Relaxed structures from a DFT study of the reaction O-H* + Co(acac)2 → O-Co(acac)* + Hacac (first ligand exchange) on α-cristobalite SiO2(101) with 4.9 single silanols per nm²

They can include metastable forms and reference structures, such as a clean host or a free molecule. Learned potentials proposed many of the starting structures, and made any amorphous part.

A slab (C5CoH22O66Si32, net moment 1 μB), relaxed in r2SCAN+rVV10 with the first 40 atoms held:
126
Lattice="12.8567 0 0 -2.0524 12.6918 0 0 0 27.5" pbc="T T F"
H 7.08 2.814 6
H 3.353 5.987 6
H -0.375 9.16 6
H 8.755 12.333 6
H 1.73 0.184 6.474
H 10.859 3.357 6.474
H 7.132 6.53 6.474
H 3.405 9.703 6.474
O 5.86 1.102 7.332
O 2.133 4.275 7.332
O 11.262 7.448 7.332
O 7.535 10.621 7.332
Si 6.589 2.542 7.355
Si 2.862 5.715 7.355
Si -0.866 8.888 7.355
Si 8.264 12.061 7.355
Si 2.254 0.295 7.843
O 9.267 0.518 7.773
Si 11.383 3.467 7.843
O 5.539 3.691 7.773
Si 7.656 6.64 7.843
O 1.812 6.864 7.773
Si 3.929 9.813 7.843
O 10.941 10.037 7.773
O 0 2.816 7.898
O 9.129 5.989 7.898
O 5.402 9.162 7.898
O 1.675 12.335 7.898
Si 5.232 0.017 8.345
O 2.383 1.84 8.29
Si 1.505 3.19 8.345
O 11.512 5.013 8.29
Si 10.634 6.363 8.345
O 7.785 8.186 8.29
Si 6.907 9.536 8.345
O 4.058 11.358 8.29
O 7.806 2.577 8.414
O 4.078 5.75 8.414
O 0.351 8.923 8.414
O 9.481 12.096 8.414
Si 5.374 4.888 8.849
Si 9.104 1.72 8.853
O 10.407 2.674 8.864
O 6.678 5.846 8.866
Si 1.651 8.065 8.852
O 2.955 9.018 8.863
Si 10.785 11.239 8.855
O -0.777 12.2 8.86
O 5.276 0.707 9.792
O 1.54 3.831 9.825
O 10.637 6.99 9.834
O 6.887 10.164 9.838
O 5.158 4.285 10.331
O 1.459 7.487 10.348
O 8.92 1.144 10.357
O 10.629 10.676 10.362
O 1.761 11.693 11.119
Si 4.563 0.429 11.203
O 0.028 2.211 11.227
Si 0.86 3.601 11.264
O 9.161 5.384 11.298
Si 9.978 6.783 11.292
O 5.47 8.532 11.344
Si 6.271 9.937 11.31
O 3.526 1.62 11.527
O -0.126 4.835 11.593
O 8.998 8.021 11.63
O 5.244 11.139 11.689
Si 9.401 1.383 11.886
Si 5.638 4.474 11.864
Si 1.94 7.73 11.877
Si -1.729 10.916 11.89
O 7.111 3.853 12.079
O 3.396 7.08 12.135
O 10.862 0.762 12.156
O 9.514 2.949 12.246
O 5.766 6.041 12.223
O 2.09 9.295 12.217
O -0.255 10.334 12.161
O -1.646 12.493 12.239
O 5.745 0.504 12.311
Si 12.409 1.159 12.369
O 2.001 3.573 12.413
Si 8.629 4.299 12.383
O 11.148 6.768 12.411
Si 4.951 7.416 12.405
O 7.46 9.984 12.402
Si 1.311 10.719 12.361
Si 3.324 2.692 12.726
Si 4.991 12.357 12.715
O 4.592 3.694 12.822
Si -0.362 5.942 12.751
O 0.877 6.979 12.845
Si 8.805 9.154 12.781
O 10.071 10.151 12.846
O 8.344 0.604 12.85
O 1.768 11.483 13.69
O -0.217 1.849 13.832
O 8.721 4.913 13.882
O 5.302 7.891 13.919
H 3.345 0.972 14.147
O 3.026 1.887 14.109
H 0.688 1.788 14.168
H -0.427 4.259 14.224
O -0.608 5.206 14.184
H 9.585 5.198 14.197
O 4.591 11.754 14.219
O 8.637 8.494 14.252
H 4.901 8.679 14.308
H 7.854 7.945 14.364
Co 2.974 10.636 14.807
H 5.307 11.407 14.769
O 1.603 9.549 15.368
H 0.465 6.902 15.748
O 4.285 9.796 15.799
H -0.429 8.38 16.113
C 1.692 8.577 16.18
C 0.441 7.788 16.391
H 6.048 7.997 16.601
C 4.096 8.813 16.638
C 2.878 8.206 16.848
C 5.331 8.361 17.341
H 0.358 7.445 17.422
H 2.831 7.379 17.541
H 5.796 9.208 17.85
H 5.126 7.57 18.058

A slab (C5CoH22O66Si32, net moment 3 μB), relaxed in r2SCAN+rVV10 with the first 40 atoms held:
126
Lattice="12.8567 0 0 -2.0524 12.6918 0 0 0 27.5" pbc="T T F"
H 7.08 2.814 6
H 3.353 5.987 6
H -0.375 9.16 6
H 8.755 12.333 6
H 1.73 0.184 6.474
H 10.859 3.357 6.474
H 7.132 6.53 6.474
H 3.405 9.703 6.474
O 5.86 1.102 7.332
O 2.133 4.275 7.332
O 11.262 7.448 7.332
O 7.535 10.621 7.332
Si 6.589 2.542 7.355
Si 2.862 5.715 7.355
Si -0.866 8.888 7.355
Si 8.264 12.061 7.355
Si 2.254 0.294 7.843
O 9.266 0.518 7.774
Si 11.383 3.467 7.843
O 5.539 3.691 7.774
Si 7.656 6.64 7.843
O 1.812 6.864 7.774
Si 3.929 9.813 7.843
O 10.942 10.037 7.774
O 0 2.816 7.898
O 9.129 5.989 7.898
O 5.402 9.162 7.898
O 1.675 12.335 7.898
Si 5.232 0.017 8.345
O 2.383 1.84 8.29
Si 1.505 3.19 8.345
O 11.512 5.013 8.29
Si 10.634 6.363 8.345
O 7.785 8.186 8.29
Si 6.907 9.536 8.345
O 4.058 11.358 8.29
O 7.806 2.577 8.414
O 4.078 5.75 8.414
O 0.351 8.923 8.414
O 9.48 12.096 8.414
Si 9.108 1.72 8.852
O 10.407 2.677 8.865
Si 5.379 4.894 8.853
O 6.681 5.849 8.863
Si 1.65 8.064 8.854
O 2.953 9.019 8.862
Si 10.778 11.236 8.854
O -0.777 12.193 8.863
O 5.22 0.64 9.84
O 1.52 3.839 9.818
O 10.652 7.009 9.822
O 6.95 10.183 9.819
O 1.463 7.474 10.345
O 10.561 10.657 10.344
O 8.932 1.148 10.357
O 5.202 4.338 10.361
O 0.065 2.182 11.245
O 9.183 5.363 11.243
O 5.438 8.543 11.206
Si 6.253 9.94 11.242
Si 4.536 0.429 11.29
Si 0.841 3.605 11.257
Si 9.974 6.778 11.261
O 1.681 11.725 11.302
O 5.245 11.167 11.548
O 3.585 1.684 11.645
O -0.186 4.812 11.576
O 8.955 7.988 11.588
Si 9.406 1.375 11.889
Si 5.661 4.575 11.897
Si 1.919 7.721 11.882
Si 11.058 10.86 11.875
O 3.394 7.111 12.15
O -0.348 10.214 12.094
O 10.87 0.774 12.174
O 7.126 3.959 12.177
O 2.038 9.284 12.226
O -1.674 12.431 12.233
O 9.495 2.941 12.261
O 5.787 6.146 12.259
O 5.731 0.429 12.406
Si 12.432 1.126 12.383
O 1.997 3.65 12.383
Si 8.678 4.326 12.388
O 11.127 6.795 12.396
Si 4.934 7.513 12.361
O 7.385 9.956 12.397
Si 1.18 10.652 12.443
Si -0.402 5.931 12.731
Si 8.722 9.104 12.74
Si 5.024 12.288 12.68
O 8.339 0.583 12.828
Si 3.327 2.819 12.782
O 0.868 6.923 12.826
O 9.98 10.109 12.831
O 4.599 3.822 12.851
O -0.161 1.792 13.847
O 5.184 8.24 13.807
O 8.933 5.001 13.851
O 1.378 11.246 13.894
O -0.753 5.194 14.144
H 6.088 8.165 14.144
O 4.721 11.491 14.11
H 0.752 1.744 14.168
O 2.971 2.186 14.223
H 9.853 4.98 14.154
O 8.367 8.371 14.153
H 5.067 10.588 14.185
H -0.347 4.335 14.306
H 8.757 7.504 14.311
H 3.667 1.685 14.705
Co 2.822 11.661 14.968
O 4.829 0.805 15.574
H 5.681 3.158 16.362
O 3.313 10.88 16.645
C 5.11 1.156 16.781
H 4.004 2.971 16.834
C 5.019 2.626 17.049
C 3.539 11.567 17.693
C 5.487 0.275 17.793
H 5.278 2.879 18.074
H 4.812 10.159 18.648
H 5.716 0.712 18.755
C 3.947 10.774 18.9
H 3.138 10.089 19.164
H 4.181 11.403 19.756

A slab (C5CoH22O66Si32, net moment 3 μB), relaxed in r2SCAN+rVV10 with the first 40 atoms held:
126
Lattice="12.8567 0 0 -2.0524 12.6918 0 0 0 27.5" pbc="T T F"
H 7.08 2.814 6
H 3.353 5.987 6
H -0.375 9.16 6
H 8.755 12.333 6
H 1.73 0.184 6.474
H 10.859 3.357 6.474
H 7.132 6.53 6.474
H 3.405 9.703 6.474
O 5.86 1.102 7.332
O 2.133 4.275 7.332
O 11.262 7.448 7.332
O 7.535 10.621 7.332
Si 6.589 2.542 7.355
Si 2.862 5.715 7.355
Si -0.866 8.888 7.355
Si 8.264 12.061 7.355
Si 2.254 0.294 7.843
O 9.266 0.518 7.774
Si 11.383 3.467 7.843
O 5.539 3.691 7.774
Si 7.656 6.64 7.843
O 1.812 6.864 7.774
Si 3.929 9.813 7.843
O 10.942 10.037 7.774
O 0 2.816 7.898
O 9.129 5.989 7.898
O 5.402 9.162 7.898
O 1.675 12.335 7.898
Si 5.232 0.017 8.345
O 2.383 1.84 8.29
Si 1.505 3.19 8.345
O 11.512 5.013 8.29
Si 10.634 6.363 8.345
O 7.785 8.186 8.29
Si 6.907 9.536 8.345
O 4.058 11.358 8.29
O 7.806 2.577 8.414
O 4.078 5.75 8.414
O 0.351 8.923 8.414
O 9.48 12.096 8.414
Si 9.103 1.718 8.846
Si 5.379 4.895 8.849
O 10.408 2.671 8.866
O 6.682 5.848 8.865
Si 1.648 8.066 8.858
O 2.955 9.016 8.863
Si 10.776 11.238 8.851
O -0.775 12.192 8.865
O 5.262 0.638 9.836
O 1.552 3.809 9.834
O 10.653 6.993 9.832
O 6.953 10.17 9.824
O 8.884 1.128 10.33
O 10.543 10.681 10.346
O 5.198 4.332 10.354
O 1.443 7.511 10.362
Si 4.652 0.34 11.298
O 0.125 2.129 11.263
Si 0.912 3.542 11.284
O 9.274 5.318 11.3
Si 10.037 6.747 11.301
O 5.522 8.503 11.26
Si 6.325 9.91 11.28
O 1.846 11.61 11.281
O -0.108 4.735 11.637
O 5.31 11.113 11.627
O 3.608 1.53 11.664
O 9.015 7.935 11.672
Si 9.431 1.315 11.839
Si 5.723 4.529 11.872
Si 1.962 7.681 11.89
O -0.28 10.183 11.942
Si -1.747 10.828 11.855
O 10.897 0.653 11.981
O 3.443 7.049 12.033
O 7.183 3.88 12.08
O 9.578 2.875 12.225
Si 12.418 1.055 12.331
O 5.821 6.08 12.302
O -1.628 12.386 12.302
O 5.828 0.398 12.41
O 2.087 3.533 12.402
Si 8.728 4.241 12.381
O 11.229 6.753 12.394
Si 4.97 7.452 12.367
O 2.072 9.22 12.355
O 7.492 9.921 12.391
Si 1.219 10.604 12.41
Si 3.435 2.714 12.734
O 8.412 0.562 12.839
O 4.684 3.729 12.828
Si -0.327 5.875 12.77
Si 8.815 9.083 12.806
Si 5.103 12.23 12.775
O 0.958 6.847 12.852
O 10.1 10.059 12.851
O 12.557 1.795 13.787
O 1.252 11.275 13.848
O 8.842 4.815 13.895
O 5.201 8.061 13.858
H 4.939 8.973 14.032
O 3.291 1.998 14.212
H -0.412 4.213 14.246
O -0.649 5.146 14.193
H 9.712 5.098 14.2
O 4.925 11.446 14.182
O 8.637 8.459 14.287
H 7.785 8.051 14.47
H 12.614 1.227 14.558
H 4.444 11.962 14.853
H 3.545 2.557 14.96
Co 1.5 12.621 15.031
H 7.047 2.528 15.112
O 5.336 0.474 15.566
C 6.92 2.126 16.123
H 7.666 1.338 16.243
C 5.546 1.548 16.231
O 2.744 0.707 16.596
H 7.098 2.925 16.838
C 4.564 2.176 17.011
C 3.259 1.682 17.228
H 4.865 3.047 17.575
H 1.419 2.556 17.848
C 2.394 2.317 18.275
H 2.84 3.213 18.699
H 2.223 1.591 19.073
